| Compound | System | Method | Remark | Result |
|---|---|---|---|---|
| unsupported 7-cation-layer ZrO2 (001) slab cleaved from the tetragonal P42/nmc phase | indexed on a 3.6 × 3.6 × 5.2 Å cell, bare | r2SCAN+rVV10 | not checked against measurements | avg. bond length (cation layer no. 1 from the surface, top/bottom avg.) 2.055 Å; avg. bond length (cation layer no. 2 from the surface, top/bottom avg.) 2.118 Å; avg. bond length (cation layer no. 3 from the surface, top/bottom avg.) 2.140 Å; avg. bond length (cation layer no. 4 from the surface, top/bottom avg.) 2.145 Å |
| polar o-phase (Pca21) Hf0.5Zr0.5O2 (111) film with 5 layers of metal ions and vacuum on both sides | polar axis c, Hf and Zr in alternate planes, with 1 × (F⁻ added on the positive face and O replaced by F on the negative face) per 45 Å² cell | r2SCAN+rVV10 | not checked against measurements | average bond length in cation layer 1 from the positive polar surface 2.123 Å; average bond length in cation layer 2 from the positive polar surface 2.139 Å; average bond length in cation layer 3 from the positive polar surface 2.140 Å; average bond length in cation layer 4 from the positive polar surface 2.139 Å; average bond length in cation layer 5 from the positive polar surface 2.115 Å |
| substrate-free HfO2 film 5 cation layers thick, cut parallel to the (-111) plane of the monoclinic P21/c crystal | with 1 H2O taken up on each face per 44 Å² cell | r2SCAN+rVV10 | not checked against measurements | avg. bond length (cation layer no. 1 from the surface, top/bottom avg.) 2.136 Å; avg. bond length (cation layer no. 2 from the surface, top/bottom avg.) 2.125 Å; avg. bond length (cation layer no. 3 from the surface, top/bottom avg.) 2.124 Å |